Relaxed structures from a DFT study of the step O-HfCl3* + O → O-HfOCl2* + Cl (earlier: HfCl4 binds at O-H and loses Cl as HCl) on α-cristobalite SiO2(101) with 4.9 single silanols per nm²

They can include metastable forms, forms that only their symmetry keeps from distorting, and reference structures, such as a clean host or a free molecule. Many lattices were held, and may come from another functional. Learned potentials proposed many of the starting structures, and made any amorphous part.

A slab (2 Cl, 15 H, 1 Hf, 65 O and 32 Si atoms, net moment 1 μB), relaxed in r2SCAN+rVV10 with the first 40 atoms held:
115
Lattice="12.8567 0 0 -2.0524 12.6918 0 0 0 21" pbc="T T F"
H 7.08 2.814 4.75
H 3.353 5.987 4.75
H -0.375 9.16 4.75
H 8.755 12.333 4.75
H 1.73 0.184 5.224
H 10.859 3.357 5.224
H 7.132 6.53 5.224
H 3.405 9.703 5.224
O 5.86 1.102 6.082
Si 6.589 2.542 6.105
O 2.133 4.275 6.082
Si 2.862 5.715 6.105
O 11.262 7.448 6.082
Si -0.866 8.888 6.105
O 7.535 10.621 6.082
Si 8.264 12.061 6.105
O 9.267 0.518 6.524
O 5.539 3.691 6.524
O 1.812 6.864 6.524
O 10.941 10.037 6.524
Si 2.254 0.295 6.593
O 0 2.816 6.648
Si 11.383 3.467 6.593
O 9.129 5.989 6.648
Si 7.656 6.64 6.593
O 5.402 9.162 6.648
Si 3.929 9.813 6.593
O 1.675 12.335 6.648
O 2.383 1.84 7.04
O 11.512 5.013 7.04
O 7.785 8.186 7.04
O 4.058 11.358 7.04
Si 5.232 0.017 7.095
Si 1.505 3.19 7.095
Si 10.634 6.363 7.095
Si 6.907 9.536 7.095
O 7.806 2.577 7.164
O 4.078 5.75 7.164
O 0.351 8.923 7.164
O 9.481 12.096 7.164
Si 9.109 1.722 7.598
O 10.409 2.677 7.616
Si 5.377 4.891 7.601
O 6.679 5.848 7.616
Si 1.651 8.062 7.6
O 2.95 9.024 7.616
Si 10.782 11.238 7.602
O -0.773 12.195 7.615
O 5.243 0.662 8.582
O 1.529 3.848 8.564
O 10.631 7.016 8.572
O 6.921 10.165 8.582
O 8.938 1.137 9.098
O 5.178 4.284 9.083
O 1.463 7.452 9.083
O 10.601 10.661 9.099
Si 4.56 0.442 10.024
O 0.082 2.198 9.988
Si 0.86 3.619 10.009
O 9.19 5.4 10.042
Si 9.983 6.812 10.037
Si 6.279 9.935 10.039
O 1.729 11.717 10.001
O 5.453 8.549 10.064
O -0.156 4.826 10.342
O 3.572 1.655 10.398
O 8.984 8.036 10.379
O 5.271 11.173 10.359
Si 9.453 1.397 10.614
Si 5.694 4.519 10.602
Si 1.958 7.668 10.61
Si -1.761 10.889 10.627
O 7.155 3.87 10.816
O 10.904 0.757 10.888
O 5.835 6.091 10.92
O 3.423 7.044 10.86
O 2.093 9.249 10.929
O -0.3 10.242 10.868
O 9.565 2.962 10.956
O -1.609 12.462 10.965
Si 12.457 1.138 11.122
O 2.026 3.645 11.128
Si 8.678 4.308 11.13
O 11.172 6.828 11.132
Si 4.968 7.432 11.148
Si 1.249 10.613 11.092
O 5.738 0.436 11.155
O 7.434 9.991 11.165
Si 5.062 12.353 11.425
Si 3.351 2.811 11.527
Si -0.383 5.945 11.499
Si 8.778 9.151 11.548
O 8.378 0.632 11.575
O 4.645 3.777 11.588
O 0.904 6.927 11.585
O 10.037 10.162 11.6
O -0.171 1.794 12.593
O 8.784 4.895 12.631
O 5.302 7.946 12.64
O 1.597 11.222 12.555
H 0.729 1.753 12.947
O -0.732 5.234 12.916
O 4.768 11.644 12.925
O 2.981 2.171 12.968
H 9.658 5.111 12.977
O 8.617 8.503 13.015
H -0.348 4.371 13.102
H 7.806 8.012 13.189
H 4.678 8.419 13.231
H 5.476 11.078 13.268
H 3.673 1.833 13.556
Hf 2.812 11.261 14.049
O 3.967 9.661 14.181
Cl 5.138 0.764 14.934
Cl 1.658 10.15 15.751

A slab (2 Cl, 15 H, 1 Hf, 65 O and 32 Si atoms, net moment 1 μB), relaxed in rev-vdW-DF2 with the first 40 atoms held:
115
Lattice="12.8567 0 0 -2.0524 12.6918 0 0 0 21" pbc="T T F"
H 7.08 2.814 4.75
H 3.353 5.987 4.75
H -0.375 9.16 4.75
H 8.755 12.333 4.75
H 1.73 0.184 5.224
H 10.859 3.357 5.224
H 7.132 6.53 5.224
H 3.405 9.703 5.224
O 5.86 1.102 6.082
Si 6.589 2.542 6.105
O 2.133 4.275 6.082
Si 2.862 5.715 6.105
O 11.262 7.448 6.082
Si -0.866 8.888 6.105
O 7.535 10.621 6.082
Si 8.264 12.061 6.105
O 9.267 0.518 6.524
O 5.539 3.691 6.524
O 1.812 6.864 6.524
O 10.941 10.037 6.524
Si 2.254 0.295 6.593
O 0 2.816 6.648
Si 11.383 3.467 6.593
O 9.129 5.989 6.648
Si 7.656 6.64 6.593
O 5.402 9.162 6.648
Si 3.929 9.813 6.593
O 1.675 12.335 6.648
O 2.383 1.84 7.04
O 11.512 5.013 7.04
O 7.785 8.186 7.04
O 4.058 11.358 7.04
Si 5.232 0.017 7.095
Si 1.505 3.19 7.095
Si 10.634 6.363 7.095
Si 6.907 9.536 7.095
O 7.806 2.577 7.164
O 4.078 5.75 7.164
O 0.351 8.923 7.164
O 9.481 12.096 7.164
Si 9.11 1.717 7.619
O 10.418 2.679 7.648
Si 5.378 4.886 7.623
O 6.688 5.849 7.647
Si 1.651 8.056 7.622
O 2.96 9.025 7.648
Si 10.782 11.233 7.624
O -0.763 12.195 7.647
O 5.245 0.672 8.594
O 1.537 3.856 8.577
O 10.632 7.029 8.583
O 6.923 10.17 8.596
O 8.932 1.115 9.124
O 5.168 4.27 9.115
O 1.451 7.43 9.111
O 10.579 10.646 9.128
Si 4.552 0.441 10.044
O 0.099 2.173 10.008
Si 0.861 3.617 10.03
O 1.736 11.693 10.015
O 9.194 5.385 10.06
Si 9.976 6.817 10.056
O 5.457 8.53 10.094
Si 6.273 9.935 10.062
O 3.538 1.648 10.419
O -0.186 4.817 10.357
O 8.952 8.037 10.401
O 5.239 11.173 10.372
Si 9.476 1.373 10.644
Si 5.712 4.493 10.641
Si 1.972 7.634 10.646
Si -1.75 10.858 10.66
O 7.175 3.813 10.838
O 10.927 0.699 10.91
O 3.439 6.978 10.884
O -0.288 10.17 10.87
O 9.624 2.946 10.99
O 5.884 6.071 10.976
O 2.143 9.223 10.97
O -1.554 12.435 11.016
Si 1.261 10.581 11.118
O 5.728 0.461 11.197
Si 12.483 1.111 11.161
O 2.024 3.671 11.17
Si 8.7 4.285 11.166
O 11.167 6.855 11.167
Si 4.982 7.408 11.197
O 7.423 10.019 11.209
Si -0.399 5.935 11.537
Si 5.054 12.355 11.46
O 8.39 0.624 11.626
Si 3.342 2.804 11.572
O 4.661 3.752 11.647
O 0.912 6.903 11.643
Si 8.762 9.146 11.597
O 10.047 10.143 11.661
O -0.161 1.785 12.642
O 1.578 11.202 12.595
O 8.792 4.871 12.681
O 5.301 7.933 12.702
H 0.75 1.744 13.002
O 2.951 2.153 13.02
H 9.679 5.084 13.032
O -0.779 5.207 12.955
O 4.758 11.638 12.972
H -0.399 4.328 13.131
O 8.581 8.487 13.071
H 7.739 8.025 13.241
H 4.655 8.403 13.302
H 5.456 11.032 13.296
H 3.642 1.794 13.615
Hf 2.819 11.193 14.084
O 3.92 9.587 14.231
Cl 5.059 0.666 15.092
Cl 1.725 9.897 15.749

A slab (2 Cl, 15 H, 1 Hf, 65 O and 32 Si atoms, net moment 1 μB), relaxed in PBEsol with the first 40 atoms held:
115
Lattice="12.8567 0 0 -2.0524 12.6918 0 0 0 21" pbc="T T F"
H 7.08 2.814 4.75
H 3.353 5.987 4.75
H -0.375 9.16 4.75
H 8.755 12.333 4.75
H 1.73 0.184 5.224
H 10.859 3.357 5.224
H 7.132 6.53 5.224
H 3.405 9.703 5.224
O 5.86 1.102 6.082
Si 6.589 2.542 6.105
O 2.133 4.275 6.082
Si 2.862 5.715 6.105
O 11.262 7.448 6.082
Si -0.866 8.888 6.105
O 7.535 10.621 6.082
Si 8.264 12.061 6.105
O 9.267 0.518 6.524
O 5.539 3.691 6.524
O 1.812 6.864 6.524
O 10.941 10.037 6.524
Si 2.254 0.295 6.593
O 0 2.816 6.648
Si 11.383 3.467 6.593
O 9.129 5.989 6.648
Si 7.656 6.64 6.593
O 5.402 9.162 6.648
Si 3.929 9.813 6.593
O 1.675 12.335 6.648
O 2.383 1.84 7.04
O 11.512 5.013 7.04
O 7.785 8.186 7.04
O 4.058 11.358 7.04
Si 5.232 0.017 7.095
Si 1.505 3.19 7.095
Si 10.634 6.363 7.095
Si 6.907 9.536 7.095
O 7.806 2.577 7.164
O 4.078 5.75 7.164
O 0.351 8.923 7.164
O 9.481 12.096 7.164
Si 9.113 1.72 7.612
O 10.416 2.68 7.636
Si 5.38 4.89 7.619
O 6.686 5.85 7.634
Si 1.653 8.059 7.616
O 2.956 9.026 7.637
Si 10.784 11.236 7.618
O -0.764 12.194 7.635
O 5.238 0.652 8.598
O 1.54 3.85 8.574
O 10.626 7.017 8.583
O 6.912 10.156 8.598
O 8.954 1.128 9.12
O 5.191 4.3 9.121
O 1.462 7.443 9.107
O 10.591 10.674 9.13
O 0.088 2.186 9.998
Si 0.862 3.617 10.023
Si 4.555 0.443 10.052
O 9.154 5.421 10.07
Si 9.972 6.825 10.057
O 5.43 8.556 10.12
Si 6.27 9.939 10.066
O 1.721 11.712 10.055
O -0.176 4.822 10.34
O 3.56 1.663 10.42
O 8.98 8.065 10.398
O 5.262 11.193 10.376
Si 9.467 1.413 10.643
Si 1.949 7.652 10.648
Si 5.693 4.533 10.658
Si 11.087 10.897 10.668
O 7.152 3.871 10.903
O 3.415 7.021 10.92
O -0.314 10.22 10.91
O 10.915 0.765 10.962
O 9.588 2.986 10.968
O 5.842 6.106 11.002
O 2.094 9.237 10.972
O -1.59 12.468 11.031
Si 1.238 10.6 11.146
O 5.733 0.462 11.195
Si 12.477 1.156 11.177
O 2.018 3.665 11.161
Si 8.685 4.326 11.186
O 11.162 6.839 11.163
Si 4.955 7.447 11.232
O 7.422 10.019 11.204
Si -0.403 5.924 11.523
Si 5.067 12.374 11.453
O 8.382 0.662 11.616
Si 3.339 2.812 11.567
O 4.638 3.78 11.644
O 0.891 6.907 11.632
Si 8.764 9.162 11.593
O 10.029 10.178 11.661
O -0.118 1.85 12.636
O 1.578 11.188 12.629
O 8.848 4.892 12.698
O 5.282 7.971 12.728
H 0.814 1.828 12.95
O -0.776 5.181 12.93
O 2.936 2.166 13.009
H 9.758 5.089 12.999
O 4.777 11.671 12.969
H -0.44 4.273 13.055
O 8.581 8.507 13.064
H 7.722 8.072 13.231
H 4.652 8.481 13.336
H 5.432 11.001 13.261
H 3.613 1.766 13.6
Hf 2.872 11.221 14.055
O 3.97 9.621 14.186
Cl 4.999 0.699 15.041
Cl 1.959 9.886 15.788
